Task: estimate the TPSS result for Nb4TaN5 (Amm2).
Answer: density of states within about 0.2 eV of the Fermi level 0.093 states/eV per atom

Task: estimate the PBEsol result for VCoAg (Imm2) (+1.5% biaxial strain in the (001) plane) (remark: doubtful).
Answer: density of states within about 0.2 eV of the Fermi level 0.933 states/eV per atom and mean Fermi velocity 1.894 10⁵ m/s

Task: estimate the optB86b-vdW result for MoV2NbS6 (R3).
Answer: density of states within about 0.2 eV of the Fermi level 0.662 states/eV per atom, spin polarisation near the Fermi level 18.71 % and largest spin moment on one atom 0.529 μB

Task: estimate the SCAN result for HgNi (Pm-3m).
Answer: density of states within about 0.2 eV of the Fermi level 0.568 states/eV per atom and mean Fermi velocity 5.751 10⁵ m/s

Task: estimate the vdW-DF-cx result for RuTiSr2O6 (P4/mmm).
Answer: density of states within about 0.2 eV of the Fermi level 0.367 states/eV per atom

Q: What does r2SCAN give for OsCaBa2O6 (Fm-3m)?
A: The density of states within about 0.2 eV of the Fermi level is 0.452 states/eV per atom, the spin polarisation near the Fermi level is 99.98 % and the largest spin moment on one atom is 1.413 μB.

Q: What does PBE give for ScSi3 (Pm-3m) (remark: doubtful)?
A: The density of states within about 0.2 eV of the Fermi level is 0.449 states/eV per atom and the mean Fermi velocity is 6.982 10⁵ m/s.

In the lab, Fe0.5Ni0.5 (alloy, Fm-3m) shows an ordered moment of 2.54 μB (single crystal, for Fe, 300 K, disordered, neutron scattering).
Task: estimate the PBE result for NiFe (Pm-3m).
Answer: density of states within about 0.2 eV of the Fermi level 1.572 states/eV per atom, spin polarisation near the Fermi level -81.53 %, largest spin moment on one atom 2.791 μB and energy relative to the CuPt type structure 76.69 meV/atom

Q: What does PBE give for WTiC2 (P3m1) (on the lattice of WSiC2)?
A: The density of states within about 0.2 eV of the Fermi level is 0.636 states/eV per atom and the mean Fermi velocity is 3.327 10⁵ m/s.

Q: What does PBE give for Mo2Nb (P-3m1) (+1.5% shear, axes [1-100] and [0001])?
A: The density of states within about 0.2 eV of the Fermi level is 0.558 states/eV per atom, the energy relative to the unstrained cell is 1.282 meV/atom and the shear stress is 1.668 GPa.

Task: estimate the optB88-vdW result for ZrC (Fm-3m) (on the lattice of TiC).
Answer: density of states within about 0.2 eV of the Fermi level 0.125 states/eV per atom

Q: What does PBE+U give for Hf3BaO6 (P4/mmm) (lattice fixed to that of BaTi3O6)?
A: The density of states within about 0.2 eV of the Fermi level is 0.467 states/eV per atom.

Q: What does r2SCAN give for Ti4CN3 (R-3m) ((0001)-plane biaxial strain: -1.5%)?
A: The density of states within about 0.2 eV of the Fermi level is 0.355 states/eV per atom.

Task: estimate the PBE result for Fe5Co3PtNi (Amm2) (-1% biaxial strain in the (001) plane).
Answer: density of states within about 0.2 eV of the Fermi level 0.916 states/eV per atom, spin polarisation near the Fermi level -53.98 % and largest spin moment on one atom 2.680 μB

Task: estimate the PBE result for α-WB (I41/amd).
Answer: density of states within about 0.2 eV of the Fermi level 0.309 states/eV per atom

Q: What does PBE give for Ti4MoAl3 (Cm) (-3% biaxial strain in the (100) plane) (remark: doubtful: the average over energy may be far from the value at the Fermi level itself, and can even change the other way)?
A: The density of states within about 0.2 eV of the Fermi level is 0.864 states/eV per atom.